DFT results

DFT (PBEsol) predicts that the (11-20) facet of Hf2CBi [No. 194] (6.8 Å slab) has a surface energy of 1.8 J/m2.
DFT-LDA gives the (010) facet of HfSnGe2O8 [No. 65] (9.9 Å slab) (remark: doubtful: it includes the strain energy of another functional's geometry) a surface energy of 1.5 J/m2.
DFT (PBEsol) gives the (100) facet of In3Al2Sb5 [No. 119] (6.8 Å slab) a surface energy of 0.5 J/m2.
hybrid DFT (HSE06) predicts that the (11-20) facet of UHg2 [No. 191] (10.1 Å slab) (remark: doubtful: it includes the strain energy of another functional's geometry) has a surface energy of 0.9 J/m2.
mBEEF gives the (100) surface of CaMnSb2 [P4/nmm] (4.3 Å film) (remark: not the ground state; doubtful: it includes the strain energy of another functional's geometry) a surface energy of 0.5 J/m2.
HISS gives the (100) facet of Rh5Ge2Si [No. 55] (5.4 Å slab) (remark: doubtful: it includes the strain energy of another functional's geometry) a surface energy of 2.0 J/m2.
SevenNet-0+D3(BJ) (machine-learned potential) gives the (100) surface of Hg4ZnS5 [I-4m2] (6.1 Å film) a surface energy of 0.4 J/m2.
HISS predicts that the (100) facet of NbW4Mo [No. 35] (9.5 Å slab) (remark: doubtful: it includes the strain energy of another functional's geometry) has a surface energy of 4.3 J/m2.